Calculated properties

Crystal; Symmetry; Case; Functional; Remark; Substitutional energy [eV]
W₂MoVTe₈; P3m1; Sb on the Te site (site 3 of 8), site fraction 1/24; r2SCAN+rVV10; -; 1.09
TiAl₂; P6₃/mmc; Mn on the Ti site, site fraction 1/12; PBEsol; -; 1.64
ScCu₄Sn; F4̄3m; Li on the Cu site, site fraction 1/16; r2SCAN; -; -0.11
VPt₄SSe₉; P3m1; Sb on the Se site (site 8 of 9), site fraction 1/27; rVV10; doubtful: the cells may differ in a second way, such as a distortion that only some of them made, so their differences needn't come from the stated change; 0.46
MgHg3Se4; I-42m; In substituting for Hg (site 1 of 2), 1 in 12; HSE06; doubtful: it includes the strain energy of another functional's geometry; -0.19
cubic magnesium hexafluorozirconate; -; Lu on the Zr site, site fraction 1/4; mBEEF; doubtful: it includes the strain energy of another functional's geometry; 4.48
FeSi2; P4/mmm; Be substituting for Si, 1 in 16; PBEsol; -; 0.28
HfPd2Te6; P-3m1; Pt substituting for Pd, 1 in 8; HSE06+D3(BJ); -; -0.30
Sn5Ge4Si3; P3m1; Bi substituting for Si (next to 3 Ge and 1 Sn), 1 in 9; r2SCAN; doubtful; 0.07
K₂ScBiTe₄; P2/m; As on the Te site (next to 2 Bi, 3 K and 1 Sc), site fraction 1/16; PBEsol; -; 1.55
Cs3RbBr4; I4/mmm; Na substituting for Rb, 1 in 5; r2SCAN; -; 0.82
Al₆C₃N₂; R3̄m; F on the N site, site fraction 1/8; BLYP; doubtful: it includes the strain energy of another functional's geometry; 0.09
BiAt; C2/m; Pb on the Bi site (5-fold site), site fraction 1/12; LDA; doubtful: it includes the strain energy of another functional's geometry; -0.05
Ta₂Ru; P3̄m1; Hf on the Ta site (next to 5 Ru and 3 Ta), site fraction 1/24; r2SCAN; -; -0.17
In₂Ga₅P₄As₃; Cm; Sn on the Ga site (site 2 of 5), site fraction 1/10; r2SCAN; doubtful; 1.75
TiPd7; C2/m; Cd substituting for Pd (next to 12 Pd), 1 in 28; r2SCAN; -; -0.91
Ti₈C₅; R3̄m; Ir on the Ti site (3-fold site), site fraction 1/16; PBEsol; -; 0.82
4Hb-tantalum diselenide; -; C on the Se site (site 2 of 2), site fraction 1/24; SevenNet-0 (machine-learned potential); doubtful: it includes the strain energy of another functional's geometry; 1.66
AuAg5; P-62m; Zn substituting for Ag (next to 9 Ag and 3 Au), 1 in 30; PBEsol; doubtful; -0.09
Mo₄S₂Se₃Te₃; P1; Br on the Te site (site 3 of 3), site fraction 1/6; rVV10; doubtful: it relaxed to a cell whose proportions differ from the given one's by over 8%; 0.16
Sr₅Ca₂; C2/m; Ba on the Ca site, site fraction 1/8; r2SCAN+D3(BJ)-ATM; doubtful: it includes the strain energy of another functional's geometry; 0.04
ZrSnS₂Se₂; C2/m; Bi on the Se site (next to 1 Sn and 2 Zr), site fraction 1/8; r2SCAN+D3(BJ); -; 1.21
AgHgSI; P212121; Br substituting for I, 1 in 8; HSE06; -; -0.21
ZrPtGe; P6₃mc; Sn on the Ge site, site fraction 1/12; PET-OMat-S (machine-learned potential); -; 0.46